Computed values

When a 2Al+1Ga-backed N dangling-bond trap near Si3N4 on polar-face Al0.25Ga0.75N (1.0 Å into the Al0.25Ga0.75N from interface 2, the N face, (000-1), of Al0.25Ga0.75N against Si3N4) is calculated with hybrid DFT (HSE06) (remark: one site in one model; this method failed its lab check on Si and SiC), the thermodynamic charge-state transition energy (0/-1) from the valence band top of Al0.25Ga0.75N is 1.44 eV, the EC − Et (0/-1, Al0.25Ga0.75N) is 2.28 eV, the 0/-1 CTL referenced to the VBM of amorphous Si3N4 is 0.96 eV and the energy from the 0/-1 transition level up to the amorphous Si3N4 CBM is 3.48 eV. When V_N defect in the interface region of Al2O3 on Al0.25Ga0.75N(0001) (1.5 Å into the Al0.25Ga0.75N from interface 1, the Ga face, (0001), of Al0.25Ga0.75N against Al2O3, at a site bonded to 1 Al + 3 Ga) is calculated with HISS (remark: one site in one model; a metastable level in HSE06; the same calculation in HSE06 missed its lab check), the thermodynamic charge-state transition energy (0/-1) from the valence band top of Al0.25Ga0.75N is 3.88 eV. We ran TASK on an N DB with three Ga back bonds near the SiO2/Al0.25Ga0.75N interfaces on the polar faces (1.1 Å into the Al0.25Ga0.75N from interface 2, the N face, (000-1), of Al0.25Ga0.75N against SiO2) (remark: one site in one model; the same calculation in HSE06 failed its lab check on Si and SiC) and found that its thermodynamic charge-state transition energy (0/-1) from the valence band top of Al0.25Ga0.75N is 1.55 eV.